Formula, Space group, Theory, Result
GdBiO3, R-3, DFT (r2SCAN), nearest-neighbour Bi–O distance 2.22 angstrom; nearest-neighbour Gd–O distance 2.27 angstrom
Ba4InSbO8, "Cmmm, No. 65", DFT (r2SCAN), nearest-neighbour Sb–O distance 1.99 angstrom; nearest-neighbour In–O distance 2.12 angstrom; nearest-neighbour Ba–O distance 2.58 angstrom
EuCu4As2, R-3m, DFT (r2SCAN), nearest-neighbour Cu–As distance 2.43 angstrom; nearest-neighbour Eu–As distance 3.04 angstrom
In2TeS2, I41md, r2SCAN+rVV10, nearest-neighbour In–S distance 2.47 angstrom; nearest-neighbour In–Te distance 2.73 angstrom
CuInTeS, "I212121, No. 24", r2SCAN+rVV10, nearest-neighbour Cu–S distance 2.30 angstrom; nearest-neighbour In–S distance 2.55 angstrom; nearest-neighbour Cu–Te distance 2.59 angstrom
MgTiIrGa, "F-43m, No. 216", DFT (r2SCAN), nearest-neighbour Mg–Ga distance 2.69 angstrom; nearest-neighbour Mg–Ti distance 2.69 angstrom; nearest-neighbour Ti–Ir distance 2.69 angstrom
GaTe, R3m, r2SCAN+rVV10, Ga–Ga nearest-neighbor distance 2.43 angstrom; nearest-neighbour Ga–Te distance 2.66 angstrom
platinum sesquisulfide (Pt2S3), "R-3m, No. 166", r2SCAN+rVV10, nearest-neighbour Pt–S distance 2.31 angstrom
calcium dihydrogen pyrophosphate (CaH2P2O7), "C2/c, No. 15", DFT (r2SCAN), nearest-neighbour H–O distance 1.01 angstrom; nearest-neighbour P–O distance 1.48 angstrom; nearest-neighbour Ca–O distance 2.24 angstrom
barium zirconium trisilicate (BaZrSi3O9), "P-6c2, No. 188", DFT (r2SCAN), nearest-neighbour Si–O distance 1.61 angstrom; nearest-neighbour Zr–O distance 2.09 angstrom; nearest-neighbour Ba–O distance 2.78 angstrom
Mg2Ni2Ta2O9, P-3c1, r2SCAN+U, nearest-neighbour Ta–O distance 1.90 angstrom; nearest-neighbour Mg–O distance 2.02 angstrom; nearest-neighbour Ni–O distance 2.08 angstrom
YBi2Cu2O4Se2, "I4/mmm, No. 139", r2SCAN+rVV10, nearest-neighbour Bi–O distance 2.22 angstrom; nearest-neighbour Y–O distance 2.37 angstrom; nearest-neighbour Cu–Se distance 2.44 angstrom